- FrAm2F8 (C2/m): DFT-r2SCAN ħω_p 0.29 eV, √⟨v_F²⟩ 0.21 ×10⁵ m/s, resistivity–mean free path product (ρλ) 134 ×10⁻¹⁶ Ω m², minimum unscreened plasma frequency 0.25 eV, ωp,max 0.34 eV, best-axis ρλ 103 ×10⁻¹⁶ Ω m²